{"compound": "Ga-site vacancy near the interface of Al2O3 on GaAs(001) terminated by Ga", "system": "6.1 Å into the GaAs from interface 1, the upper cation-terminated (001) face of GaAs against Al2O3, site bonded to 4 As", "method": "HISS", "remark": "one site in one model; the defect moves or rebonds away from this site; not converged with the cell's size; the same calculation in HSE06 missed its lab check", "transition level above valence band of GaAs (+1/-2) [eV]": 0.62}
{"compound": "near-interface O vacancy in HfO2/GaAs(110)", "system": "2.0 Å into amorphous HfO2 from interface 1, the upper GaAs(110) face against HfO2, site bonded to 3 Hf", "method": "TASK", "remark": "one site in one model; the same calculation in HSE06 missed its lab check", "transition level above valence band of GaAs (+1/0) [eV]": 0.47}
{"compound": "V_As near the interface of coherently strained In0.5Ga0.5P on GaAs(001)", "system": "interface 1, 2.1 Å into GaAs, 4×Ga coordination", "method": "TASK", "remark": "one site in one model; one charge is only metastable; the same calculation in HSE06 missed its lab check", "transition level above valence band of GaAs (+3/+2) [eV]": -0.08, "transition level above valence band of GaAs (+3/+1) [eV]": -0.26, "transition level above valence band of GaAs (+2/+1) [eV]": -0.44}